Computed values

crystal & symmetry & system & functional & remark & surface energy per unit area [J/m²] \\
\hline
orthorhombic CaTiO$_{3}$ (001) surface & Pnma, No. 62 & slab thickness = 5.3 Å & PET-MAD-S 1.6 (machine-learned potential) & - & 1.11 \\
GeSiO$_{4}$ (100) surface & P-42$_{1}$m, No. 113 & slab thickness = 8.6 Å & LDA & doubtful: it includes the strain energy of another functional's geometry & 1.50 \\